With r²SCAN+rVV10, we obtain for the etch step Br2(g) → Br (on a further Si) + Br (on the site's own Si), with the surface's Si-Si parted, and Si-H formed (the first reaction of Br2 near the Si-H end group's bond of (*Si)(*SiH)2SiH) on Si(110), with one H on each top Si atom (1.25 nm² cell) a TS bond distance of the Br–Br bond cleaved in the reaction of 2.62 Å and a TS imag. freq. (lower limit) of 276 cm^-1.